Simulation summary

MnCoPt₂ [P4/mmm]
functional: r2SCAN
remark: not the ground state; doubtful
E_form: -0.43 eV atom⁻¹

cadmium metatitanate [R3c]
functional: WC
remark: doubtful: it includes the strain energy of another functional's geometry
E_form: -2.43 eV atom⁻¹
lab value: CdTiO3 (phase not stated): formation enthalpy = -1231 kJ/mol (298 K)

PbGe₅ [P2₁/m]
functional: r2SCAN
E_form: 0.12 eV atom⁻¹

In₂BrCl [P4/mmm], 1/1 superlattice
functional: LDA
E_form: -0.78 eV atom⁻¹